Computed values

DD-RSH-CAM predicts that an interstitial Au atom in AlSb has a distance from the Au atom to its nearest neighbour, Al (charge +1) of 2.60 Å, a distance from the Au atom to its nearest neighbour, Al (charge 0) of 2.65 Å and a distance from the Au atom to its nearest neighbour, Al (charge -1) of 2.60 Å.